DFT results

compound, symmetry, method, remark, energy of formation [eV per atom]
monoclinic TiSTe, P2/m, HSE06 hybrid DFT, doubtful: it includes the strain energy of another functional's geometry, -1.1
monoclinic Hf₂NbVO₈F₂, Cm, r2SCAN meta-GGA, doubtful: two programs disagree under PBEsol, -3.3
InCo4NiSe8, F-43m, vdW-DF2, -, -0.3
rhombohedral In₃AlP₄, R3̄m, HSE06 hybrid DFT, doubtful: it includes the strain energy of another functional's geometry, -0.1
tetragonal Nb₅Mn₄Ni, P4/mmm, PET-OMat-S (machine-learned potential), -, -0.1
InSbSe2, P4/mmm, r2SCAN meta-GGA, -, -0.3
orthorhombic CaBF₅, Pmn2₁, WC, -, -3.4
cubic LiTaOsSn, F4̄3m, DFT (PBEsol), -, -0.3
tetragonal YCr₂Ga₂, I4/mmm, MACE-MPA-0 (machine-learned potential), -, -0.1
orthorhombic Sr₂SnSb₂, Immm, HSE06 hybrid DFT, doubtful: it includes the strain energy of another functional's geometry, -0.8
In2Ga5P7, R3m, AM05, doubtful: it includes the strain energy of another functional's geometry, -0.3
trigonal HfW₂O₈, P3̄m1, DFT-LDA, doubtful: it includes the strain energy of another functional's geometry, -2.7